First-principles data

Within r2SCAN, TiGeO4 in No. 113 (in the HfGeO4 lattice) is found to have a CBM effective mass of 1.75 m₀.

lead zirconate titanate 50/50 in No. 25 was studied in PBE (remark: doubtful), where its CBM effective mass equals 1.00 m₀.

BaPbN2C2S2Cl2 in No. 6 was studied in WC, where its CBM effective mass equals 0.81 m₀.

rock salt caesium fluoride in No. 225 was studied in LDA, where its CBM effective mass equals 0.56 m₀.

Within PBEsol, a sheet of GaSBr (+1% biaxial strain in its plane) (remark: doubtful) is found to have a CBM effective mass of 0.33 m₀.

Within PBE, In2AlP2As in P3m1 (-1.5% biaxial strain in the (0001) plane) is found to have a CBM effective mass of 0.07 m₀.

Within LDA, KLaTi2O6 in P4/mmm (-1% biaxial strain in the (001) plane) is found to have a CBM effective mass of 0.57 m₀.

Within revPBE, Sr2ZrGeO6 in No. 225 is found to have a CBM effective mass of 0.43 m₀.

silicon dioxide in No. 15 was studied in PBE, where its CBM effective mass equals 0.55 m₀. Measurements on SiO2 (amorphous) find an electron mass of 0.5 m_e (film, tunnelling effective mass, thermally grown thin oxide, Fowler-Nordheim tunnelling).

Within PW91, Sc4YInN6 in No. 6 is found to have a CBM effective mass of 0.26 m₀.

Within SCAN, SrAl2SnO6 in No. 121 is found to have a CBM effective mass of 0.37 m₀.

GeTi2O6 in No. 21 was studied in r2SCAN (remark: doubtful), where its CBM effective mass equals 1.54 m₀.

BaSrHfSnO6 in No. 216 was studied in PBE, where its CBM effective mass equals 0.35 m₀.

Within PBE+D3, In2SeS in Pmn21 (+1.6% biaxial strain in the (001) plane, other dimensions held) is found to have a CBM effective mass of 0.41 m₀.

Within PBE, matlockite-type SrFBr in No. 129 (-3% [110] uniaxial strain) is found to have a CBM effective mass of 0.34 m₀.

Y2InN3 in No. 71 was studied in PBEsol, where its CBM effective mass equals 0.37 m₀.

Within LDA, a free-standing 2D crystal of lead(II) selenide is found to have a CBM effective mass of 0.10 m₀.

Within PBEsol, magnesium metasilicate in No. 12 (+2% biaxial strain parallel to (001)) is found to have a CBM effective mass of 0.38 m₀.

Tl3VSe4 in No. 217 was studied in PBE, where its CBM effective mass equals 1.50 m₀.

SnSi4Ge5 in No. 119 was studied in GFN1-xTB (tight binding) (remark: doubtful: the gap is so narrow that the bands may be inverted), where its CBM effective mass equals 0.24 m₀.

Within PBEsol, GaIn2AlO6 in No. 146 is found to have a CBM effective mass of 0.23 m₀.

WMoSe2Te2 in No. 187 (+0.75% [1-100] uniaxial strain) was studied in PBE+rVV10L, where its CBM effective mass equals 0.47 m₀.

Si2GeO6 in No. 21 (+1% biaxial strain parallel to (100)) was studied in PBE+D3(BJ), where its CBM effective mass equals 0.54 m₀.

Within mBJ, B-Nb2O5 in C2/c is found to have a CBM effective mass of 1.35 m₀. Measurements on Nb2O5 (phase not stated) find an electron mass of 3 m_e (density-of-states).